DFT results

formula, space group, case, functional, remark, result, expt.
ordered Mg₀.₂₅Zn₀.₅Hg₀.₂₅Te, "Pm, #6", -, DFT-HSE06, -, theoretical energy band gap 1.44 eV, -
RbKAu2C4, P-4m2, -, DFT-HSE06, doubtful: it includes the strain energy of another functional's geometry, "E_mix (ref. KAuC₂ and RbAuC₂, both P42/mmc) -0.626 meV/atom", -
W₄C₃, "I4/mmm, #139", -, MACE-MPA-0 (machine-learned potential), -, C44 97.03 GPa; Poisson's ratio (Hill) 0.324; vL (polycrystal) 5.844 km/s; transverse elastic wave velocity in the polycrystal 2.981 km/s; Debye temperature ΘD from the average sound velocity 442.8 K, -
V₄WRu, "Cmmm, #65", "biaxial ε∥ = -3%, (001) plane", HSEsol, -, theoretical energy band gap 0.00 eV, -
PtCuAl₆, "P4/mmm, #123", -, DFT-HSE06, doubtful: it includes the strain energy of another functional's geometry, enthalpy of formation -0.29 eV per atom, -
In₅Zn, "Cmmm, #65", -, BEEF-vdW, -, enthalpy of formation 0.04 eV per atom, -
SrAg₂GeP, "I4mm, #107", -, DFT-PBEsol, -, "ab-plane ρ × λ 21.25 10⁻¹⁶ Ω m²; bulk resistivity × MFP, c direction 23.34 10⁻¹⁶ Ω m²; Poisson's ratio (Hill) 0.282; vL (polycrystal) 4.333 km/s; transverse elastic wave velocity in the polycrystal 2.389 km/s; Debye temperature ΘD from the average sound velocity 291.9 K", -
YTiRuAg, "P4mm, #99", with the lattice vectors of YScRuAg, DFT-r2SCAN, -, mean nearest-neighbour (NN) spacing 2.834 Å; average distance from the Ti site to its 13 nearest neighbors 2.995 Å, -
Mn₅Pt, "Cmmm, #65", -, PET-OMat-S (machine-learned potential), -, frequency of the lowest Γ-point optical mode (negative values denote imaginary frequencies) 55.22 cm⁻¹, -
MgLa2Zn, Fm-3m, -, DFT-PBEsol, -, electron-phonon resistivity at 300 K 54.4 μΩ cm, -
CdHgZn₄Se₂Te₄, "P2, #3", -, optB88-vdW, -, V/N 27.2 Å³ per atom, -
Ba₂AgAuSb₂, "Pc, #7", [100] axis strained uniaxially by +0.5%, HISS, -, V/N 31.7 Å³ per atom, -
Ba₂OsInO₆, "Fm3̄m, #225", -, DFT-HSE06, not the ground state; without LO-TO splitting, highest optical phonon frequency at Γ 815 cm⁻¹, -
NbB₂ (niobium diboride), "Pmmn, #59", with the lattice vectors of WB₂, DFT-r2SCAN, -, density of states within about 0.2 eV of the Fermi energy 0.565 states/eV per atom; isotropically averaged Drude plasma energy 4.718 eV; (ρλ)_avg over directions 9.402 10⁻¹⁶ Ω m², -
Al₄N₃P, "Pm, #6", "+3% biaxial strain parallel to (001), zero out-of-plane strain", PET-OMAD-S (machine-learned potential), -, energy relative to the unstrained structure 22.97 meV/atom; average of the two in-plane principal stresses (tension taken as positive) 9.271 GPa, -
Mg₃Nb₂O₈, "C2/m, #12", [001] axis strained uniaxially by -4.5%, DFT-PBEsol, -, energy relative to the unstrained structure 10.50 meV/atom; uniaxial normal stress (compression negative) -6.181 GPa, -
BaZn₂InSn, "I4̄m2, #119", -, DFT-r2SCAN, -, "bulk resistivity × MFP, c direction 32.39 10⁻¹⁶ Ω m²", -
ZrGeO₄ (zirconium germanate), "C2/m, #12", -, r2SCAN+D3(BJ)-ATM, -, theoretical energy band gap 4.51 eV, -
Si₃C, "P4̄m2, #115", "+1.6% biaxial strain parallel to (001), zero out-of-plane strain", DFT-HSE06, -, density of states within about 0.2 eV of the Fermi energy 0.046 states/eV per atom, -
ordered Ga₀.₅Al₀.₅As₀.₅Sb₀.₅, "R3m, #160", -, DFT-PBEsol, -, G_VRH 32.76 GPa; Young's modulus (Voigt–Reuss–Hill average) 83.06 GPa; C11 107.1 GPa; C12 39.24 GPa; C13 31.17 GPa; C33 119.6 GPa, -
LiCaAs, "P6̄m2, #187", -, PET-MAD-S 1.6 (machine-learned potential), -, frequency of the lowest Γ-point optical mode (negative values denote imaginary frequencies) 118.8 cm⁻¹, -
Li₂MgHfSe₄, "P2/m, #10", -, HLE16, -, theoretical energy band gap 1.11 eV, -
MgYPt₄, "F4̄3m, #216", with the lattice vectors of MgYNi₄, DFT-HSE06, -, density of states within about 0.2 eV of the Fermi energy 0.308 states/eV per atom, -
SnGe₂S₆, "C2/c, #15", with the lattice vectors of SnGe₂Se₆, DFT-HSE06, -, theoretical energy band gap 2.65 eV, -
Mn2As5P3, P1, -, DFT-r2SCAN, -, calculated density 5.744 g/cc; mean nearest-neighbour (NN) spacing 2.300 Å; a 5.371 Å; lattice parameter b 6.097 Å; lattice constant c 6.099 Å; mean P–neighbor distance (4 nearest neighbors) 2.349 Å, -
Bi₂VSbO₈, "I4̄, #82", at 5 GPa, DFT-HSE06, -, theoretical minimum direct energy gap 3.606 eV, -
SrYPtGa, Amm2, on the lattice of CaYPtGa, WC, -, density of states within about 0.2 eV of the Fermi energy 0.877 states/eV per atom; average band velocity magnitude at EF 2.843 10⁵ m/s, -
CaZnSi, Imma, -, DFT-PBEsol, -, frequency of the lowest Γ-point optical mode (negative values denote imaginary frequencies) 82.67 cm⁻¹; λ 0.391; conduction-electron mean free path at 300 K 9.415 nm, -
ordered AlP₀.₂₅As₀.₇₅, "R3m, #160", "biaxial ε∥ = +1%, (0001) plane", MS-PBEl, -, theoretical energy band gap 1.79 eV, -
SnMoS₂Se₂, "P6̄m2, #187", with the lattice vectors of TiMoS₂Se₂, rVV10, -, frequency of the lowest Γ-point optical mode (negative values denote imaginary frequencies) 32.76 cm⁻¹, -
Ca6S5Te, C2/m, -, r2SCAN+rVV10, -, V/N 24.3 Å³ per atom, -
ZnSiO₃ (zinc metasilicate), "R3c, #161", -, MS-PBEl, doubtful: the cell isn't fully relaxed, enthalpy of formation -1.94 eV per atom, ZnSiO3 (phase not stated): formation enthalpy -294.6 kcal/mol (298 K)